{"compound": "L21 TbPd2Sn", "method": "vdW-DF2", "total magnetic moment per atom [μB per atom]": 1.47}
{"compound": "Sr2Bi2NiTe2O12", "space_group": "R-3", "method": "r2SCAN meta-GGA", "total magnetic moment per atom [μB per atom]": 0.11}
{"compound": "CrRh4", "space_group": "I4/m", "system": "(1 1 0) slab, 12.6 Å film", "method": "BLYP", "total magnetic moment per atom [μB per atom]": 0.27}
{"compound": "RhCo2", "space_group": "P4/nmm", "system": "(1 0 1) slab, 10.0 Å film", "method": "DFT-LDA", "total magnetic moment per atom [μB per atom]": 1.15}
{"compound": "EuCdSn", "space_group": "P63mc", "system": "(10-10) surface, 4.2 Å film", "method": "GGA-PBEsol", "total magnetic moment per atom [μB per atom]": 2.37}
{"compound": "W3CrB4", "space_group": "Imm2", "system": "(1 0 0) slab, 4.6 Å film", "method": "HSE06 hybrid DFT", "total magnetic moment per atom [μB per atom]": 0.22}
{"compound": "VSn2", "space_group": "P6_222", "method": "HSE12", "total magnetic moment per atom [μB per atom]": 0.53}
{"compound": "LaNiO3", "space_group": "C2/c", "system": "(010) surface, 10.9 Å film", "method": "GGA-PBEsol", "total magnetic moment per atom [μB per atom]": 0.02}